Computed values

PBEsol gives Cu3ZnO4 (Pm-3m, #221) an electronic density of states near the Fermi level (within about 0.2 eV) of 0.566 states/eV per atom. optB86b-vdW gives zinc silicon nitride (ZnSiN2) (P-6m2, #187) an electronic density of states near the Fermi level (within about 0.2 eV) of 0.278 states/eV per atom and an average electron speed at the Fermi level of 4.890 10⁵ m/s. r2SCAN gives TlAlAs2 (P4/mmm, #123) (under 4.5 GPa pressure) (remark: doubtful) an electronic density of states near the Fermi level (within about 0.2 eV) of 0.345 states/eV per atom. r2SCAN gives CsCl-type AuLi (Pm-3m, #221) an electronic density of states near the Fermi level (within about 0.2 eV) of 0.220 states/eV per atom. PBEsol predicts that molybdenum monoboride (MoB) (I4_1/amd, #141) (+3% (100) biaxial strain) has an electronic density of states near the Fermi level (within about 0.2 eV) of 0.371 states/eV per atom, a strain energy per atom of 34.59 meV/atom and an average in-plane stress (σ_xx + σ_yy)/2 (tensile > 0) of 17.31 GPa. PBE predicts that a sheet of BiTaSe4 (-1% uniaxial strain in its plane, at right angles to a shortest lattice vector) has an electronic density of states near the Fermi level (within about 0.2 eV) of 0.317 states/eV per atom, a strain energy per atom of 0.820 meV/atom and an in-plane uniaxial stress (+ tensile, − compressive) of -0.543 N/m. LDA gives GaAlNAs (P3m1) (+1.5% shear strain between [0001] and [1-100]) an electronic density of states near the Fermi level (within about 0.2 eV) of 0.137 states/eV per atom, a strain energy per atom of 0.473 meV/atom and a τ of 0.618 GPa. r2SCAN predicts that ZrFe2C (Fm-3m) (remark: doubtful) has an electronic density of states near the Fermi level (within about 0.2 eV) of 0.038 states/eV per atom. PBE gives Lu3NiGa5 (P-62m) an electronic density of states near the Fermi level (within about 0.2 eV) of 0.274 states/eV per atom. LDA predicts that Ag5InSn2 (Pmm2, #25) has an electronic density of states near the Fermi level (within about 0.2 eV) of 0.267 states/eV per atom. optB86b-vdW gives CsCl-type ScCd an electronic density of states near the Fermi level (within about 0.2 eV) of 1.083 states/eV per atom and an average electron speed at the Fermi level of 3.261 10⁵ m/s. PBE predicts that Ta3CN2 (Amm2, #38) (remark: doubtful: the average over energy may be far from the value at the Fermi level itself, and can even change the other way) has an electronic density of states near the Fermi level (within about 0.2 eV) of 0.221 states/eV per atom. r2SCAN gives Pb2NbSnO6 (P4/mmm) an electronic density of states near the Fermi level (within about 0.2 eV) of 0.366 states/eV per atom. PBE predicts that orthorhombic platinum monogermanide (+0.75% (001) biaxial strain) has an electronic density of states near the Fermi level (within about 0.2 eV) of 0.241 states/eV per atom. r2SCAN gives VW3 (Cmmm) (+1% biaxial strain in the (001) plane) an electronic density of states near the Fermi level (within about 0.2 eV) of 0.459 states/eV per atom. r2SCAN predicts that Ca2TiTaO6 (P4/mmm) (on the lattice of Sr2TiTaO6) has an electronic density of states near the Fermi level (within about 0.2 eV) of 0.219 states/eV per atom. PBE predicts that fluorite-type PtGa2 (Fm-3m, #225) has an electronic density of states near the Fermi level (within about 0.2 eV) of 0.438 states/eV per atom, an average electron speed at the Fermi level of 9.584 10⁵ m/s, a Hill shear modulus of 20.10 GPa, an aggregate Young's modulus Y (VRH) of 56.83 GPa, an elastic stiffness coefficient c11 of 126.7 GPa and an elastic stiffness coefficient c12 of 101.8 GPa. r2SCAN gives TaSiCSn (Pmm2) (remark: doubtful) an electronic density of states near the Fermi level (within about 0.2 eV) of 0.497 states/eV per atom. PBE predicts that Zr3O (P6_322, #182) (+1.5% (10-10) biaxial strain) (remark: doubtful: the average over energy may be far from the value at the Fermi level itself, and can even change the other way) has an electronic density of states near the Fermi level (within about 0.2 eV) of 0.730 states/eV per atom. rev-vdW-DF2 predicts that SnZrWSe6 (P3m1, #156) (under 6 GPa pressure) has an electronic density of states near the Fermi level (within about 0.2 eV) of 0.250 states/eV per atom. PBE predicts that KBiTi2Se6 (P4/mmm, #123) (remark: doubtful) has an electronic density of states near the Fermi level (within about 0.2 eV) of 0.317 states/eV per atom. r2SCAN predicts that Cd2PbSnS4 (Cmmm, #65) has an electronic density of states near the Fermi level (within about 0.2 eV) of 0.136 states/eV per atom. AM05 predicts that CaCdGe (P-62m, #189) (constrained to the CaCdSn lattice) has an electronic density of states near the Fermi level (within about 0.2 eV) of 0.158 states/eV per atom. BLYP gives TaMoN2 (P-3m1, #164) an electronic density of states near the Fermi level (within about 0.2 eV) of 0.435 states/eV per atom and an average electron speed at the Fermi level of 5.681 10⁵ m/s. AM05+SOC gives MoRu2Al (Fm-3m, #225) an electronic density of states near the Fermi level (within about 0.2 eV) of 0.898 states/eV per atom and an average electron speed at the Fermi level of 2.513 10⁵ m/s. PBEsol gives Ti2VC3 (I4/mmm, #139) an electronic density of states near the Fermi level (within about 0.2 eV) of 0.351 states/eV per atom, a Hill shear modulus of 203.6 GPa, an aggregate Young's modulus Y (VRH) of 493.1 GPa, an elastic stiffness coefficient c11 of 538.6 GPa, an elastic stiffness coefficient c12 of 185.5 GPa and an elastic stiffness coefficient c13 of 125.9 GPa. r2SCAN predicts that CuOsCa2O6 (Fm-3m, #225) (constrained to the LiOsCa2O6 lattice) has an electronic density of states near the Fermi level (within about 0.2 eV) of 0.398 states/eV per atom, a spin polarization near E_F of 25.60 % and a highest spin moment of any atom of 0.976 μB. PBE+SOC predicts that TaSiC2 (R3m) has an electronic density of states near the Fermi level (within about 0.2 eV) of 0.379 states/eV per atom and an average electron speed at the Fermi level of 3.713 10⁵ m/s. LDA gives PdCuAuAl (F-43m, #216) (under 5 GPa pressure) an electronic density of states near the Fermi level (within about 0.2 eV) of 0.310 states/eV per atom and an average electron speed at the Fermi level of 11.21 10⁵ m/s. LDA gives Ta2Ti2CN3 (Pmm2, #25) an electronic density of states near the Fermi level (within about 0.2 eV) of 0.399 states/eV per atom. PBE gives TaNbC2 (R-3m, #166) an electronic density of states near the Fermi level (within about 0.2 eV) of 0.337 states/eV per atom and an average electron speed at the Fermi level of 7.640 10⁵ m/s. PBEsol gives BaPdNiAs2 (I-4m2, #119) (+1% (110) biaxial strain) an electronic density of states near the Fermi level (within about 0.2 eV) of 0.711 states/eV per atom, a strain energy per atom of 0.741 meV/atom and an average in-plane stress (σ_xx + σ_yy)/2 (tensile > 0) of 0.585 GPa.